DFT results

Compound; Symmetry; Case; Method; Calculated VBM–CBM gap [eV]
SrRh2Zn; -; (11-20) surface slab, ca. 11 Å thick, in the ordered crystal's own setting; HSE06; 0.00
Cu2MoSe4; I-42m; 2D sheet, 2 layers thick; HSE12s; 1.62
La6Ag5Al; -; (010) surface slab, roughly 8 Å in thickness, a {110} face of the cubic parent, outermost silver substituted with zinc; HLE17; 0.00
Hf3Ti2TaN6 (010) surface; C2/m; 9.3-Å-thick slab; HISS; 0.00
Mn2CoNi (100) surface; I-4m2; 5.2-Å-thick slab; r2SCAN; 0.00
SnGe (0001) surface; P6_3/mmc; H-terminated 14.1 Å slab; HSE06; 0.41
Ru4RhAl5; -; (110) film, about 9 Å thick ({310} on the underlying cubic axes), with Pt for the outermost Al; PBEsol; 0.00
RbMgSbBr6 (11-20) surface; P312; 14.1-Å-thick slab; HSEsol; 3.71